Simulation summary

| crystal | symmetry | case | theory | remark | result |
|---|---|---|---|---|---|
| MgRuGa | Pmmm, #47 | - | SevenNet-l3i5 (machine-learned potential) | - | lowest optical phonon at the zone centre (negative if imaginary) 82.97 cm⁻¹ |
| ScAl3N4 | Amm2, #38 | +2% equibiaxial strain in (010) | DFT-PBEsol | - | energy relative to the unstrained cell 9.589 meV/atom; mean in-plane stress, positive in tension 6.808 GPa |
| MoGe | P4/nmm | - | DFT (LDA) | - | lowest optical phonon at the zone centre (negative if imaginary) 164.0 cm⁻¹ |
| CaRu2GeAs | I4mm, #107 | -0.5% equibiaxial strain in (100) | PET-OMat-S (machine-learned potential) | - | volume 18 Å³ per atom |
| Be4SeTe3 | P-4m2, #115 | at 2 GPa | DFT (r2SCAN) | - | lowest optical phonon at the zone centre (negative if imaginary) 80.42 cm⁻¹; mean lattice thermal conductivity at 300 K 48.20 W/(m K); lattice thermal conductivity across the c axis at 300 K 52.89 W/(m K); lattice thermal conductivity along the c axis at 300 K 38.81 W/(m K); mean lattice thermal conductivity at 300 K with a single isotope of each element 71.53 W/(m K) |
| Y4PSbBi2 | P2/m, #10 | - | DFT (r2SCAN) | - | density of states within about 0.4 eV of the Fermi level 0.149 states/eV per atom; highest zone-centre vibration of the computed cell 225.0 cm⁻¹ |
| Ti3AuN | P63/mmc | - | AM05 | doubtful: it includes the strain energy of another functional's geometry | formation energy -1.0 eV per atom |
| MgTiIrIn | F-43m, #216 | - | DFT (LDA) | - | computed smallest direct gap 1.135 eV |
| CaZnF5 | C2/c | on the lattice of SrZnF5 | PET-MAD-S 1.6 (machine-learned potential) | - | lowest optical phonon at the zone centre (negative if imaginary) 81.73 cm⁻¹ |
| YAlC | Cmcm, #63 | - | PET-OMat-S (machine-learned potential) | - | volume 16 Å³ per atom |
| orthorhombic lanthanum yttrium oxide | - | - | PET-MAD-S 1.6 (machine-learned potential) | - | volume 15 Å³ per atom |
| Ti2ZnPb | P4/mmm, #123 | - | hybrid DFT (HSE06) | - | volume 18 Å³ per atom |